DFT results

Calculations on LaCoSi₃ (100) (space group I4mm, #107) (8.3-Å-thick slab) with DFT (r2SCAN) yield a WF of 3.87 eV.
With hybrid DFT (HSE06), we obtain for the (10-10) surface of Mg2Eu (space group P63/mmc) (10.8 Å film) a WF of 2.96 eV.
Calculations on the (010) surface of La6P5S (space group C2/m) (18.9 Å film) with DFT (r2SCAN) yield a WF of 2.86 eV.
Calculations on the (100) surface of Nb6VPt (space group I4/mmm) (4.6 Å film) with r2SCAN+SOC yield a WF of 4.33 eV.
With r2SCAN+SOC, we obtain for SrPt₂InSb (010) (space group P2₁/m, #11) (9.0-Å-thick slab) (remark: doubtful: the cells may differ in a second way, such as a distortion that only some of them made, so their differences needn't come from the stated change) a WF of 3.85 eV.
Calculations on CoTi₂S₄ (001) (space group C2/m, #12) (5.1-Å-thick slab) with DFT (r2SCAN) yield a WF of 5.13 eV.
With BEEF-vdW, we obtain for Sn_As in a sheet of MnAsS₄ (1 out of 6) a WF of 5.92 eV.
With r2SCAN+rVV10, we obtain for Ti₈ZnSb₂ (110) (space group C2/m, #12) (7.8-Å-thick slab) a WF of 3.82 eV.
With vdW-DF-C09, we obtain for CrRh₂ (110) (space group I4/mmm, #139) (9.4-Å-thick slab) a WF of 4.68 eV.
Calculations on the (100) face of NaNiO₂ (sodium nickel dioxide) (space group Pmmn, #59) (11.2-Å-thick slab) with DFT (r2SCAN) yield a WF of 4.19 eV.
With hybrid DFT (HSE06), we obtain for La₆PS₅ (010) (space group C2/m, #12) (12.4-Å-thick slab) a WF of 2.06 eV.
Calculations on SrSb₂ (010) (space group P2₁/m, #11) (8.7-Å-thick slab) with DFT (r2SCAN) yield a WF of 3.40 eV.
Calculations on Mg₂ScSn₃ (010) (space group Cmmm, #65) (14.3-Å-thick slab) with r2SCAN+D3(BJ)-ATM yield a WF of 3.79 eV.
Calculations on FeNi₅ (010) (space group Cmmm, #65) (20.8-Å-thick slab) with DFT (r2SCAN) yield a WF of 4.66 eV.
Calculations on the (110) surface of ZrAuGa (space group Pnma) (5.2 Å film) with DFT (r2SCAN) yield a WF of 4.35 eV.
Calculations on ScCo₄Sb₂ (100) (space group P4₂/mnm, #136) (3.6-Å-thick slab) with DFT (LDA) yield a WF of 4.52 eV.
Calculations on a (001) film of Mg2Zr2Zn (about 10 Å thick (on the ordered crystal's own axes), with In for the outermost Mg) with DFT (r2SCAN) yield a WF of 4.19 eV.
Calculations on a (100) film of Sc2Al3Ge2 (about 10 Å thick (on the ordered crystal's own axes), with In for the outermost Al) with hybrid DFT (HSE06) yield a WF of 4.07 eV.
Calculations on SrLa₄Ag₅ (110) (space group P4/mmm, #123) (8.0-Å-thick slab) with DFT (r2SCAN) (remark: doubtful: the cells may differ in a second way, such as a distortion that only some of them made, so their differences needn't come from the stated change) yield a WF of 2.89 eV.
Calculations on ZrCuSi (001) (space group Pnma, #62) (3.6-Å-thick slab) with r2SCAN+SOC yield a WF of 3.40 eV.
Calculations on a (010) film of Ti4In (about 8 Å thick ({001} on the underlying tetragonal axes), with Tl for the outermost In) with HSE12 (remark: doubtful) yield a WF of 3.90 eV.
With DFT (r2SCAN), we obtain for a (101̄0)-oriented slab of Mg₆MnGa₂ (about 14 Å thick, orientation given in the ordered crystal's axes, with tin in place of the outermost gallium) a WF of 3.95 eV.
Calculations on the (10-10) surface of Hf2Mn3Ge (space group P63/mmc) (12.8 Å film) with DFT (PBEsol) yield a WF of 4.14 eV.
Calculations on V₅Se₂S₂ (001) (space group C2/m, #12) (6.4-Å-thick slab) with r2SCAN+D3(BJ) (remark: doubtful) yield a WF of 3.75 eV.
Calculations on a (010)-oriented slab of BaSr₂Ga₂Si₂ (about 12 Å thick, orientation given in the ordered crystal's axes, with calcium in place of the outermost barium) with hybrid DFT (HSE06) yield a WF of 3.40 eV.
With hybrid DFT (HSE06), we obtain for Mg₃Pd₃Ga₂ (001) (space group Cmcm, #63) (13.1-Å-thick slab) a WF of 4.31 eV.
Calculations on MoNi₂Si₂ (100) (space group P4/mbm, #127) (16.8-Å-thick slab) with DFT (r2SCAN) yield a WF of 5.19 eV.
Calculations on L21 ZrCo₂Al (110) (10.6-Å-thick slab) with HSE12s (remark: doubtful) yield a WF of 3.90 eV.
With hybrid DFT (HSE06), we obtain for MoIr (110) (space group P4/mmm, #123) (5.8-Å-thick slab) a WF of 4.67 eV.
With HISS, we obtain for a (101̄0)-oriented slab of Y₃PdAl₃Si₂ (about 12 Å thick, orientation given in the ordered crystal's axes, with lanthanum in place of the outermost yttrium) a WF of 2.22 eV.
With DFT (r2SCAN), we obtain for a (101)-oriented slab of La₃Ta₂N₆ (roughly 12 Å in thickness, outermost Ta sites occupied by Cr) a WF of 3.21 eV.
With DFT (PBEsol), we obtain for Co₂NiAl₅ (100) (space group I4mm, #107) (7.9-Å-thick slab) a WF of 4.59 eV.